compound; symmetry; case; functional; remark; result
complexation of aqueous [Sb(OH)3] by C6H6O2 to form [Sb(C6H4O2)(OH)(H2O)] with loss of H2O; -; ligand, in any protonation state: catecholate; LC-ωPBE-D3(BJ)/SMD//B3LYP-D4 with no outer waters; not checked against measurements, and ωB97M-V/SMD's mean absolute error on binding constants is 8.1 log units; decimal logarithm of the equilibrium constant K at 25 °C 1.2
hydroxylated monoclinic ZrO2(-111), with 4.5 bridging OH per nm², carrying the product of O-H* + Ru(EtCp)2 → O-Ru(EtCp)* + EtCpH; -; reaction Ru(EtCp)* + H2 → RuH* + EtCpH, 1.33 nm² cell, gas at 10 Pa; transition-state theory on r²SCAN+rVV10; "not checked against measurements; a lower path may exist; the precursor's own reaction is doubtful; the product can fall back, so it assumes a further step that takes 1 s"; "log10 of the site-normalized net reaction rate in s⁻¹ at 150 °C, with competing channels neglected -11.3; log10 of the site-normalized net reaction rate in s⁻¹ at 250 °C, with competing channels neglected -10.2; log10 of the site-normalized net reaction rate in s⁻¹ at 350 °C, with competing channels neglected -10.3; log10 of the site-normalized net reaction rate in s⁻¹ at 450 °C, with competing channels neglected -10.3"
wurtzite Al0.75Sc0.25N co-doped with Ca (2.08% of cation sites) and Hf (2.08% of cation sites); -; stress-free, one quasi-random Al34Sc12HfCaN48 cell; r²SCAN+rVV10; -; "density 3.553 g/cc; ω_eff,⊥ of the polar phonons (⊥ c) 614 cm-1; c-axis effective polar phonon wavenumber 505 cm-1"
gas-phase reaction HfCl3(NEtMe) → HfHCl3 + MeN=CHMe; -; -; transition-state theory on PBE0-D3(BJ); "not checked against measurements; the saddle lies below the separated products"; "log10 k_uni (s⁻¹) in the high-pressure limit at 200 °C -7.1; log10 k_uni (s⁻¹) in the high-pressure limit at 300 °C -3.5; log10 k_uni (s⁻¹) in the high-pressure limit at 400 °C -1.0"
interstitial H near the interface of amorphous HfO2 on amorphous SiO2; -; 0.5 Å into the amorphous SiO2 from interface 2, bonded to 1 O at charge +1, bonded to 1 Si at charge -1; hybrid DFT (HSE06); one site in one model; "total spin moment in charge state +1 0.00 Bohr magnetons; closest-neighbor bond length of the H atom, to O, charge state +1 0.983 Å; intrinsic atomic orbital charge, H atom, q = +1 0.40 e"
amorphous In-Ga-Zn oxide (In:Ga:Zn = 1:4:1); -; "In atom (neighbours O at 2.03, 2.16 and 2.25 Å; nearest metal Ga at 2.83 Å; 2.94 Å from the defect) with the most spin in its sphere at an O vacancy holding one H (charge 0; as H on metal; the missing O was bonded to 3 Ga; nearest metals Ga at 1.8 Å, Ga at 2.0 Å, Ga at 2.3 Å, In at 2.9 Å and Zn at 3.1 Å)"; HSE06 on r²SCAN geometries; "a learned potential made the glass; the structure isn't a minimum in HSE06; this form is never the stable one in HSE06"; "s-projected atomic spin population (PAW sphere) 0.184 electrons; p-orbital spin population in the atom's PAW sphere 0.079 electrons; d-orbital spin population in the atom's PAW sphere 0.005 electrons"
water-solvated [VO(C2H3O2)(OH)2(H2O)] complex; -; "distorted octahedral, singlet, ligand bound by 2 carboxyl O; ligand, in any protonation state: acetate"; B3LYP-D4/C-PCM with no outer waters; -; "V-O(carboxy) bond length 2.108 Å; V–O bond length for the oxo ligand 1.569 Å; V–O distance to the hydroxido ligand 1.791 Å; r(V–O_water) 2.383 Å"
TiN(111) with θ(O) = 1 at the next N sites and θ(H) = 1/3 on top of the O; -; bis(ethylcyclopentadienyl)ruthenium adsorbed, 0.93 nm² cell, gas at 10 Pa; transition-state theory on rev-vdW-DF2//r²SCAN+rVV10; "not checked against measurements; crowded by its periodic images"; log10 θ_eq of the intact molecule at 250 °C, neglecting reactions -3.8
CHCHCHCHCHC dissociation into CHCHCHC and C2H2 on the Al-terminated (110) surface of γ-TiAl; -; -; harmonic transition-state theory on RPBE//rev-vdW-DF2; -; "log10 k_f(200 °C) in s⁻¹ 4.6; log10 k_f(300 °C) in s⁻¹ 6.2; log10 k_f(400 °C) in s⁻¹ 7.3; lg(k_rev/s⁻¹) at 300 °C, site-normalised, unit coverages 0.9"
Cl-covered Si(001)-2×1; -; "reaction Ge2H6(g) + Cl* → GeH3* + GeH3Cl(g) (exchange with a surface group; the two bonds swap partners) at a surface Ge atom next to Ge, 2.36 nm² cell"; r²SCAN+rVV10; not checked against measurements; "adsorption energy of the reactant before it reacts (negative values mean binding) -0.23 eV; ΔE_rxn from the separated reactants to the separated products -0.31 eV; energy of the adsorbed products relative to the separated reactants, before desorption -0.22 eV"
SiHI2 adsorbate on a NiSi(111) slab with Ni/Si termination and 1.9 preadsorbed C5H5 per nm²; -; 1.54 nm² cell; rev-vdW-DF2; -; "net Bader charge of the adsorbate -0.16 e; adsorption-induced work function shift Δφ 0.46 eV; highest-frequency harmonic mode of the adsorbate 2046 cm-1"
β-Si3N4; -; Ge_{Si}-H_{i} pair, charge +1, C1 symmetry, local vibrational mode: the 3rd highest of 4, a bend or wag of H across its bond to N; DFT (r2SCAN); -; change in harmonic vibrational frequency upon ¹⁵N labeling of one ¹⁴N located 1.07 Å from the H of the defect -1.7 cm-1
the gas-phase dissociation SiFClBr⁺ → SiFBr⁺ + Cl; -; -; ωB97M-V//ωB97X-D3(BJ); not checked against measurements; dissociation energy at 0 K 4.58 eV
CaF2; Fm-3m; Na migration by the interstitial mechanism, path: the lowest for long-range travel, charge +1; hybrid DFT (HSE06); not checked against measurements; "diffusion barrier 2.42 eV; volume of migration, defined as +∂E_m/∂p 10.9 Å³; strain derivative of the migration barrier for biaxial strain in the (001) plane (tensile positive), minimum over orientations -88 meV/%; dE_m/dε for in-plane biaxial strain, (001) plane (ε > 0 in tension, max. over orientations) -82 meV/%; minimum strain derivative of the migration barrier over orientations, uniaxial stress along [110] (tensile strain positive) -60 meV/%; (∂E_m/∂ε)_max over orientations, uniaxial stress along [110], tension positive 18 meV/%"
an O vacancy in amorphous In-Ga-Zn oxide (In:Ga:Zn = 2:1:1); -; Fermi level at the conduction band minimum, against ½O2; hybrid DFT (HSE06); "a learned potential made the glass; not checked against measurements"; "std. dev. over samples of E_f at the most stable site, charge +2 0.14 eV; std. dev. over samples of E_f at the most stable site, charge 0 0.26 eV"
sinoite (Si2N2O); -; Zn_{Si}, net spin 2 μB at charge 0 and 1 μB at charge -1, in a metastable form at charge -1; HISS; such values missed their lab check; "vertical emission energy for radiative electron capture at charge state 0 4.57 eV; vertical photoionization energy for electron emission from charge state -1 6.70 eV; vertical emission energy for radiative hole capture at charge state -1 0.73 eV; vertical valence-band-to-defect transition energy, initial charge 0 2.86 eV"